Simulation summary

HSE06 on r2SCAN geometries predicts that an O atom (bonded to 1 In and 3 Ga; 3.03 Å from the defect) at an O vacancy with one H 2.1 Å away (charge -1; as H on metal; the missing O was bonded to 2 Ga and 1 Zn; the metals nearest to the vacant site are Ga at 1.6 Å, Zn at 1.9 Å, Ga at 1.9 Å, Ga at 2.7 Å and Zn at 3.4 Å) in a-InGaZnO (In:Ga:Zn = 2:1:1) (remark: such values missed their lab check; a learned potential made the glass; it may ionize in a larger cell; metals trap two of the electrons, and in HSE06 such forms are almost never as stable as charge +1) has a quadrupole coupling C_Q of ¹⁷O of -1.89 MHz.

r2SCAN+rVV10//rev-vdW-DF2 gives *CH3CH2I → *C2H5 + *I on N(CH3)2*-precovered Mo(110), 4.5 N(CH3)2* nm⁻² (surface cell area 1.12 nm²) (remark: the same calculation in rev-vdW-DF2 missed its lab check on clean surfaces' barriers; the program warned about an electronic state; the layer rearranges into a higher form than its reference, and a lower one may exist; the barrier may be too low, as DFT didn't follow the whole path; the top lies below the separated reactants or products) an activation barrier from the adsorbed reactant of -0.05 eV.

r2SCAN+rVV10 predicts that tetragonal P42/nmc ZrO2 (in-plane lattice fixed to the polar phase's (101) plane at +2% biaxial strain, most stable orientation of this phase) has a mean Bader charge of Zr of 2.69 e.

r2SCAN+rVV10 gives one gallium atom on free-standing monolayer 1H-MoSe2 with oxygen in place of one selenium of the upper face (transition state for permeation through the layer) a deformation energy of the sheet of 5.18 eV.

HSE06 gives a substitutional Hf impurity at the Ge site paired with an interstitial H atom in alpha-quartz germanium(IV) oxide (P3121) (charge 0, spin 1/2, about C1 symmetry, nucleus: O with 2 Ge at 1.73 to 1.76 Å, 1.76 Å from the atom with the most spin) (remark: this charge is never the stable one) an isotropic ¹⁷O hyperfine coupling a of -31.4 MHz, an axial ¹⁷O hyperfine coupling b (A∥ = a + 2b) of -9.12 MHz, a quadrupole coupling eQVzz/h of ¹⁷O of -7.50 MHz, a field-gradient asymmetry η of 0.58, a net spin on the atom (in its Voronoi cell) of 0.052 electrons and a net s spin on the atom (in its PAW sphere) of 0.004 electrons.

HSE06 gives a substitutional Mg impurity at the Hf site paired with a substitutional N impurity at the O site in orthorhombic hafnium(IV) oxide (HfO2) (Pca21) (charge +2, spin 1/2, on the O site with 3 Hf at a mean 2.10 Å, about C1 symmetry, nucleus: N with 2 O at 1.34 to 1.36 Å, 1 Mg at 2.29 Å and 1 Hf at 2.31 Å, part of the defect and with the most spin) (remark: the electron may be partly the host's own) an isotropic ¹⁴N hyperfine coupling a of 35.9 MHz, an axial ¹⁴N hyperfine coupling b (A∥ = a + 2b) of 36.7 MHz, a quadrupole coupling eQVzz/h of ¹⁴N of 4.67 MHz, a field-gradient asymmetry η of 0.35, a net spin on the atom (in its Voronoi cell) of 0.597 electrons and a net s spin on the atom (in its PAW sphere) of 0.020 electrons.

r2SCAN+rVV10 predicts that an I atom (bonded to Co and Si of the surface) of reacted TiI4 (split into I3Ti (on Co and Si) and I (on Co and Si)) on bare CoSi2(111), ending in a Si-Co-Si trilayer (coverage 0.91 per nm²) (remark: other products may be lower) has a bond length I-Co (to the surface) of 2.66 Å, a bond length I-Si (to the surface) of 2.66 Å and a height above the adsorbate-free surface's top heavy atom of 2.0 Å.

HSE06 predicts that interstitial O in monoclinic gallium sesquioxide (total magnetic moment 1 μB for q = -1 and 0 μB for q = -2, metastable configuration at q = -2) (remark: one charge is never the lowest (negative U); such energies were too low in their lab check) has a vertical photoionization energy (electron release from charge -2) of 3.05 eV.

rev-vdW-DF2 predicts that the band of the Co-Mo stretch of Mo bonded to two Cl, four Co and O (mixed with the motion of the slab's own bonds; symmetric Co-O stretch of O bonded to two Co and Mo; one mode per cell) at the reacting site after the step MoO2Cl2 → MoOCl2* + O* on uncovered (0001) face of cobalt (cell area 0.8 nm²) (remark: the product may have lower forms) has a mean length of the stretching bonds of 2.221 Å.

PBEsol + Landauer transport predicts that nickel impurity at the Σ5 (310)[001] symmetric tilt boundary in fcc aluminum (solute in interstitial positions, 3.96 per nm² of boundary area) (remark: the same calculation in r2SCAN missed its lab check on pure metals' clean boundaries; may not be converged) has a specific resistance added to the clean boundary's of 0.099 fΩ m², a specific resistance of 0.417 fΩ m², a mean electron reflection probability of 38.7 % and a Landauer conductance per area of 0.9288 ×10¹⁵ S/m².

HSE06 gives a substitutional Cu impurity at the Zn site in zinc telluride (ZnTe) (M_tot = 1 μ_B at q = 0, M_tot = 0 μ_B at q = -1) (remark: such values missed their lab check) an effective phonon energy (charge 0, along the 0/-1 configuration coordinate) of 10 meV, a relaxation energy (charge -1, from the geometry of charge 0) of 0.09 eV, a Huang Rhys factor (charge -1, from the geometry of charge 0) of 6.3, an effective phonon energy (charge -1, along the 0/-1 configuration coordinate) of 11 meV and an emission width at 0 K (electron capture at charge 0) of 0.10 eV.

PBEsol (partly with r2SCAN force constants) + T-matrix and Boltzmann transport predicts that a substitutional Mo impurity at the Si site in 4H-carborundum (4H, Si(k) site, charge state +1, 1 unpaired electron, free-carrier scattering neglected, defect concentration 1×10²⁰ cm⁻³, directionally averaged) (remark: the same calculation in r2SCAN missed its lab check on dopants that give free carriers; the defect's scattering is probably a little low; leaves out scattering by the defect's spin or reorientation; rough, as its electronic state depends on the k-points; the force constants are rough; sensitive to a small gap between the defect's levels) has a lattice thermal conductivity at 300 K (with only the defect's force-constant change) of 233 W/(m K).